With HSE06 + SOC, we obtain for ReP<sub>3</sub> [Pnma] an undoped conductivity σ along lattice vector c divided by scattering time τ at 300 K of 0.00049 ×10¹⁸ per Ω m s, an undoped conductivity σ along lattice vector c divided by scattering time τ at 600 K of 0.070 ×10¹⁸ per Ω m s and an undoped conductivity σ along lattice vector c divided by scattering time τ at 900 K of 0.52 ×10¹⁸ per Ω m s.
Calculations on Tm<sub>2</sub>Te<sub>5</sub> [Cmcm] with r2SCAN+rVV10 yield a visible light transmission (VLT) through a 10 nm film of 59 %.
Calculations on Y<sub>5</sub>ScAl<sub>3</sub> [P-62m] with r2SCAN yield a density of states at the Fermi level of 0.61 per eV per atom and an unenhanced Sommerfeld coefficient γ of 12.96 mJ/(mol K²).
With r2SCAN + SOC, we obtain for BaCoZnP [P4/nmm] a μ<sub>orb</sub> of Co (spins ∥ a) of 0.007 μB.
With r2SCAN+rVV10, we obtain for Ir-193 Mossbauer data on Ba<sub>2</sub>IrS [P2<sub>1</sub>/m] an Ir Mössbauer ΔE<sub>Q</sub> of 0.71 mm/s, a V<sub>zz</sub> at the Ir nucleus of 4.06 ×10²¹ V/m² and an EFG asymmetry parameter η at the Ir site of 0.90.
Calculations on Pm-3m TmIn3(100) on I41md NbP(001) with r2SCAN+rVV10 (remark: the work of separation and contact potential missed their lab checks) yield a work of separation of 2.44 J m-2 and a contact potential difference Φ(TmIn<sub>3</sub>) − Φ(NbP) of -0.87 eV.
Calculations on Hf<sub>4</sub>Co<sub>2</sub>In<sub>4</sub>Sn [P2/m] with r2SCAN + SOC yield a cobalt orbital moment m<sub>orb</sub> for the [0.72 0 1] spin direction of 0.065 μB and a cobalt orbital moment m<sub>orb</sub> for the [1 0 −0.43] spin direction of 0.060 μB.
Calculations on BaPt<sub>2</sub>Zn<sub>4</sub> [P4<sub>2</sub>/mnm] with r2SCAN yield a V<sub>zz</sub> at the Pt nucleus of 33.1 ×10²¹ V/m² and an EFG asymmetry parameter η at the Pt site of 0.35.
Calculations on BSeF [R3m] with r2SCAN+rVV10 yield a square root of the per-axis mean-square displacement (MSD) of B at 0 K of 0.060 Å, a square root of the per-axis mean-square displacement (MSD) of Se at 0 K of 0.042 Å and a square root of the per-axis mean-square displacement (MSD) of F at 0 K of 0.072 Å.
Calculations on ScCrN<sub>2</sub> [R-3m] with r2SCAN + SOC yield a MAE/V of 0.030 MJ/m³ and an E<sub>MAE</sub> of 0.0074 meV per magnetic atom.
Calculations on Sc<sub>5</sub>Co<sub>2</sub>Ag [I4/mcm] with r2SCAN yield a mean spins by Hirshfeld partitioning (Co) of 0.59 μB.
Calculations on a vanadium atom occupying an aluminum lattice site in barium aluminum borate difluoride [P-62c] with r2SCAN with HSE06 band edges yield a (-2/-1) double acceptor level above the valence band of 8.07 eV and a (-2/-1) double acceptor level below the conduction band of 0.23 eV.
Calculations on neptunium mononitride [Fm-3m] with r2SCAN yield an average QTAIM charge of Np of 1.74 e and an average QTAIM charge of N of -1.74 e.
With HSE06 + SOC, we obtain for electrons in Sb4SiTe7 [P-3m1] a thermopower S with 1e+18 carriers/cm³ at 900 K of 54 μV/K, a thermopower S with 1e+19 carriers/cm³ at 900 K of -22 μV/K and a thermopower S with 1e+20 carriers/cm³ at 900 K of -172 μV/K.
With r2SCAN, we obtain for Na5TlF8 [I-4] a square root of the per-axis mean-square displacement (MSD) of Na at 298 K of 0.136 Å, a square root of the per-axis mean-square displacement (MSD) of Tl at 298 K of 0.090 Å and a square root of the per-axis mean-square displacement (MSD) of F at 298 K of 0.118 Å.
Calculations on the 193Ir Mössbauer spectrum of La4CoIr [Cmmm] with r2SCAN yield an Ir Mössbauer ΔE<sub>Q</sub> of -3.03 mm/s, a V<sub>zz</sub> at the Ir nucleus of -19.0 ×10²¹ V/m² and an EFG asymmetry parameter η at the Ir site of 0.44.
With r2SCAN, we obtain for the 193Ir Mössbauer spectrum of YRuIrP2 [I-4m2] an Ir Mössbauer ΔE<sub>Q</sub> of 0.17 mm/s, a V<sub>zz</sub> at the Ir nucleus of 1.09 ×10²¹ V/m² and an EFG asymmetry parameter η at the Ir site of 0.00.
With r2SCAN, we obtain for calcium nickel nitride [P4<sub>2</sub>/mmc] a Ca 3d partial density of states at the Fermi level per eV per Ca atom of 0.014, a Ni 3d partial density of states at the Fermi level per eV per Ni atom of 0.076 and a N 2p partial density of states at the Fermi level per eV per N atom of 0.048.
With r2SCAN + SOC, we obtain for Fe<sub>2</sub>CoGe [P4/mmm] a m<sub>L</sub>(Fe) with spins along the c direction of 0.053 μB and a μ<sub>orb</sub> of Fe (spins ∥ a) of 0.055 μB.
Calculations on dimolybdenum nitride [Pbcn] with r2SCAN yield a lowest principal unscreened plasma frequency of 2.99 eV and an energy of the lowest-lying plasmon of 23.16 eV.
With r2SCAN, we obtain for Ca<sub>3</sub>LaP<sub>3</sub> [P2<sub>1</sub>3] an e⁻ polaron eff. mass of 2.3 m_0.
Calculations on Cu2AuZn2 [C2/m] with r2SCAN yield an abs(C<sub>Q</sub>) for Au of 162 MHz and a highest nuclear quadrupole resonance frequency of gold of 81.5 MHz.
Calculations on Cu<sub>3</sub>VS<sub>4</sub> (100) on bismuth metasilicate (100) with r2SCAN+rVV10 yield a work of separation of 0.55 J m-2 and a potential step due to the interface dipole of 1.61 eV.
With r2SCAN + SOC, we obtain for YScCo2Al [Imm2, orthorhombic] a MAE/V of 0.051 MJ/m³ and an E<sub>MAE</sub> of 0.014 meV per magnetic atom.